First-principles data

Calculations on ordered PbS0.2Se0.4Te0.4 (Immm, #71) with HSE yield an a-axis length of 4.427 angstrom, a b lattice parameter of 6.299 angstrom and a lattice parameter c of 22.18 angstrom.
With r²SCAN, we obtain for a substitutional Ca impurity at the In site in inverse perovskite InTi3N (substitution level 1/8) an a-axis length of 4.201 angstrom, an average bond length at the dopant site (12 nearest neighbors) of 3.056 angstrom and a ΔV_atom/V_atom of 1.464 %.
With r²SCAN, we obtain for Sb substituting for Te in AgBiTe2 (R-3m) (1 in 14) an a-axis length of 4.400 angstrom, a lattice parameter c of 21.06 angstrom, an average bond length at the dopant site (6 nearest neighbors) of 3.033 angstrom and a ΔV_atom/V_atom of -0.621 %.
Calculations on ordered Sc0.625In0.375N (Pmmm, #47) with r²SCAN yield an a-axis length of 3.225 angstrom, a b lattice parameter of 6.430 angstrom and a lattice parameter c of 9.163 angstrom.